First-principles data

## LaSiO2N (P4/mmm)
HSE results
net moment: 0.00 μB per atom

## CClF3 (R3m)
r2SCAN+rVV10 results
theoretical band gap: 7.33 eV

## lutetium hafnium sulfide (Lu₂HfS₅) (Cmcm)
r²SCAN results
volume: 25.7 Å³ per atom

## Ba2SiSb4 (I-42d)
r²SCAN results
net moment: 0.00 μB per atom

## copper vanadium oxide (Cu₃VO₆) (Cmc2₁)
r2SCAN+U results
net moment: 0.00 μB per atom

## Bi₂Pb₂Te₃Se₂(0001) (P-3m1)
r2SCAN+rVV10 results
ionization potential: 5.63 eV

## manganese iron boride (Mn₂FeB₄) (Immm), double counting: fixed, bands: r2scan, kelvin: 600, wavelength: 5000
r2SCAN+DMFT at 600 K with a fixed double counting, paramagnetic, from the conductivity under 0.5 eV results
plasma energy of the conductivity under 0.5 eV by DMFT: 4.16 eV

## lithium scandium iridium hydride (LiScIrH₆) (F-43m)
r²SCAN results
shear modulus: 32 GPa
Young's modulus: 85 GPa